DFT results

formula	space group	case	functional	result
tetragonal BiMgNa	P4/nmm	-	r2SCAN+rVV10, an upper bound	ferroelectric double-well depth 0.0 meV per atom; barrier height ΔE for switching the polarization from +P to −P 0.0 meV per atom
monoclinic BiF5NTa	P2_1/m	-	r2SCAN	formation energy from the elements -2.5 eV/atom
CaCu5-type Fe5Th	-	double counting: fixed, kelvin: 600	PBEsol+DMFT at 600 K with a fixed double counting, paramagnetic	energy gap from paramagnetic DMFT 0.0 eV; DMFT mass enhancement 1/Z 3.5; Sommerfeld coefficient γ per formula unit from DMFT 156.8 mJ/(mol K²); max. long-lived local moment m_z (DMFT, PM phase) 1.6 Bohr magnetons; maximum root-mean-square z component of the instantaneous local moment in DMFT 2.28 Bohr magnetons
tetragonal Be2CLaPt2	I4/mmm	-	PBEsol	density 10.65 g/cm3; electronic density of states at the Fermi level N(E_F) 0.30 per eV per atom
monoclinic BeF4Sr	P2_1/c	-	r2SCAN	average volume per atom 13 Å³/atom
monoclinic LiO5SiU	Cc	-	r2SCAN	density 5.29 g/cm3; formation energy ΔE_cp relative to the most competing phases 6 meV per atom; crystal binding energy relative to isolated atoms 6.37 eV/atom
monoclinic Rb2SSeTe	Cm	-	r2SCAN+rVV10	density 4.19 g/cm3; crystal binding energy relative to isolated atoms 2.95 eV/atom
trigonal Li16Na2Sb	P-3m1	-	r2SCAN	density 1.11 g/cm3; crystal binding energy relative to isolated atoms 1.66 eV/atom; electronic density of states at the Fermi level N(E_F) 0.384 per eV per atom
InGeHSe4	P2	-	r2SCAN+rVV10	formation energy from the elements -0.3 eV/atom
tetragonal I2InK	P4/mmm	-	rev-vdW-DF2	formation energy from the elements -1.0 eV/atom
Cu3Zr5Te12	P2/m	-	r2SCAN	total magnetic moment per atom 0.0 μB/atom
In2HfCl6	Fm-3m	-	HSE06	theoretical bandgap energy 4.1 eV